Computed values

| Formula | Space group | System | Functional | Remark | Result |
|---|---|---|---|---|---|
| ferroelectric orthorhombic HfO2 | - | pair made of F substituting for O and the H interstitial, ground-state structure at each charge state q | r²SCAN | the pair may not be bound; not checked against measurements | lowest eigenvalue of the elastic dipole tensor in charge state +2, with the Fermi level at the VBM (positive for lattice expansion) -1.5 eV; P2 (principal elastic dipole components ordered P1 ≤ P2 ≤ P3, positive = expansive), q = +2, EF = E_VBM 5.6 eV; highest principal component of the elastic dipole tensor, P_max (charge state +2, Fermi level at the valence band maximum, positive for expansion of the host) 7.2 eV |
| rutile GeO2 | P4_2/mnm | pair made of F substituting for O and an O monovacancy, ground-state structure at each charge state q | DD-r2SCAN | the supercell may bias an open shell's anisotropy; not checked against measurements | lowest eigenvalue of the elastic dipole tensor in charge state 0 (positive for lattice expansion) 6.9 eV; second-largest principal component of the elastic dipole tensor for charge state 0 (positive if the defect expands the lattice) 15.3 eV; largest principal value of the elastic dipole tensor in charge state 0 (positive for lattice expansion) 16.7 eV |
| hexagonal La2O3 | - | Sc substituting for La, ground-state structure at each charge state q | r²SCAN | the supercell may bias an open shell's anisotropy; not checked against measurements | lowest eigenvalue of the elastic dipole tensor in charge state +1, with the Fermi level at the VBM (positive for lattice expansion) -6.9 eV; P2 (principal elastic dipole components ordered P1 ≤ P2 ≤ P3, positive = expansive), q = +1, EF = E_VBM -6.5 eV; highest principal component of the elastic dipole tensor, P_max (charge state +1, Fermi level at the valence band maximum, positive for expansion of the host) -0.5 eV |
| HfZrO4 | Pc | Al on Zr's site next to C on O's site, an ordered alloy, in its lowest form at each charge | HSE06 | the pair may not be bound; not checked against measurements | lowest eigenvalue of the elastic dipole tensor in charge state -3, with the Fermi level at the VBM (positive for lattice expansion) 0.9 eV; P2 (principal elastic dipole components ordered P1 ≤ P2 ≤ P3, positive = expansive), q = -3, EF = E_VBM 10.3 eV; highest principal component of the elastic dipole tensor, P_max (charge state -3, Fermi level at the valence band maximum, positive for expansion of the host) 19.9 eV |
| zinc-blende Si0.5Ge0.5 | - | C interstitial, ordered alloy, lowest-energy configuration along the migration path | HSE06 | not checked against measurements | lowest eigenvalue of the elastic dipole tensor in charge state 0 (positive for lattice expansion) -5.1 eV; second-largest principal component of the elastic dipole tensor for charge state 0 (positive if the defect expands the lattice) 4.9 eV; largest principal value of the elastic dipole tensor in charge state 0 (positive for lattice expansion) 15.0 eV |
| beta-N4Si3 | P6_3/m | Y substituting for Si, ground-state structure at each charge state q | DD-r2SCAN | not checked against measurements | lowest eigenvalue of the elastic dipole tensor in charge state -1, with the Fermi level at the VBM (positive for lattice expansion) 21.0 eV; P2 (principal elastic dipole components ordered P1 ≤ P2 ≤ P3, positive = expansive), q = -1, EF = E_VBM 31.4 eV; highest principal component of the elastic dipole tensor, P_max (charge state -1, Fermi level at the valence band maximum, positive for expansion of the host) 35.5 eV |
| sapphire (Al2O3) | - | Pt interstitial, ground-state structure at each charge state q | DD-r2SCAN | not checked against measurements | lowest eigenvalue of the elastic dipole tensor in charge state +2, with the Fermi level at the VBM (positive for lattice expansion) 18.7 eV; P2 (principal elastic dipole components ordered P1 ≤ P2 ≤ P3, positive = expansive), q = +2, EF = E_VBM 24.0 eV; highest principal component of the elastic dipole tensor, P_max (charge state +2, Fermi level at the valence band maximum, positive for expansion of the host) 60.2 eV |
| alpha-MoSi2 | - | Cu substituting for Mo | r²SCAN | not checked against measurements | lowest eigenvalue of the elastic dipole tensor (positive for lattice expansion) -3.0 eV; middle principal value of the elastic dipole tensor Pij (positive = expands the crystal) 1.7 eV; highest principal component of the elastic dipole tensor, P_max (positive for expansion of the host) 1.7 eV |
| 3C-CSi | F-43m | native Si interstitial, ground-state structure at each charge state q | DD-r2SCAN | not checked against measurements | lowest eigenvalue of the elastic dipole tensor in charge state +3, with the Fermi level at the VBM (positive for lattice expansion) 11.8 eV; P2 (principal elastic dipole components ordered P1 ≤ P2 ≤ P3, positive = expansive), q = +3, EF = E_VBM 13.3 eV; highest principal component of the elastic dipole tensor, P_max (charge state +3, Fermi level at the valence band maximum, positive for expansion of the host) 13.3 eV |
| diamond cubic Si | Fd-3m | Ge on Si's site next to a vacancy of Si, in the lowest form on its migration path | r²SCAN | a rival form or path lies close; this method missed its lab check | lowest eigenvalue of the elastic dipole tensor in charge state 0 (positive for lattice expansion) -17.1 eV; second-largest principal component of the elastic dipole tensor for charge state 0 (positive if the defect expands the lattice) -16.9 eV; largest principal value of the elastic dipole tensor in charge state 0 (positive for lattice expansion) 1.8 eV |
| C54 TiSi2 | Fddd | W on Ti's site | PBEsol | not checked against measurements | lowest eigenvalue of the elastic dipole tensor (positive for lattice expansion) -3.0 eV; middle principal value of the elastic dipole tensor Pij (positive = expands the crystal) -2.4 eV; highest principal component of the elastic dipole tensor, P_max (positive for expansion of the host) -2.3 eV |
| monoclinic ZrO2 | P21/c | C on O's site, in its lowest form at each charge | DD-r2SCAN | the supercell may bias an open shell's anisotropy; not checked against measurements | lowest eigenvalue of the elastic dipole tensor in charge state +3, with the Fermi level at the VBM (positive for lattice expansion) -7.9 eV; P2 (principal elastic dipole components ordered P1 ≤ P2 ≤ P3, positive = expansive), q = +3, EF = E_VBM -0.1 eV; highest principal component of the elastic dipole tensor, P_max (charge state +3, Fermi level at the valence band maximum, positive for expansion of the host) 6.7 eV |